DFT results

| Crystal | Space group | Method | Optical constant k of the film at 532 nm | Real part of the film's complex refractive index at 532 nm |
|---|---|---|---|---|
| cubic SrTiO3 | Pm-3m | r2SCAN with the gap of HSE06, with independent particles | 0.00 | 2.34 |
| SrTa₂O₆ (strontium metatantalate) | Pnma | r2SCAN with the gap of HSE06, with independent particles | 0.00 | 2.11 |